[DFT-HSE06] sodalite-type MgO: computed band gap = 4.44 eV [measured: MgO (Fm-3m): band gap = 7.8 eV (direct)]
[DFT-HSE06] GeSSe, nanosheet: computed minimum vertical band gap = 1.427 eV
[DFT-PBE] PdNiGe₂ (Pmn2₁, #31), uniaxially strained by +0.5% along [100]: volume per atom = 15.5 Å³ per atom
[DFT-PBEsol] LaScO₃ (R3c, #161): hole conductivity effective mass (directional harmonic mean) = 1.066 mₑ
[vdW-DF-cx] ZrSnSSe₃ (P3m1, #156), +2% (0001) biaxial strain: computed minimum vertical band gap = 0.959 eV
[HSE06@PBE] RbCs₄I₃Br₂ (P4/mmm, #123): computed band gap = 4.44 eV
[PBEsol0] TiSO5 (Pnma): computed band gap = 4.36 eV
[DFT-PBEsol] SnCu (R3̄m, #166), fixed AlCu cell: mean nearest-neighbour distance = 2.581 Å, mean Sn-site bond distance (CN = 12) = 2.665 Å